| Formula | Space group | Functional | Result |
|---|---|---|---|
| orthorhombic gallium aluminum nitride (Ga2AlN3) | Cmc2_1, #36 | G0W0 from r²SCAN (with r²SCAN's spin-orbit coupling added) | calculated direct QP gap (G₀W₀+SOC) 4.39 eV; calculated ΔE_g (direct minus fundamental, SOC-corrected G0W0) 0.00 eV |
| tetragonal Ga2GeSe | I-42d, #122 | HSE06 | calculated direct band gap 1.20 eV |
| orthorhombic Dy-Co-Cu compound Dy4CoCu3 | Pmm2, #25 | r²SCAN | volume 20.7 Å^3/atom |
| γ-molybdenum monocarbide | P-6m2, #187 | r²SCAN | bulk modulus B_0 364 GPa |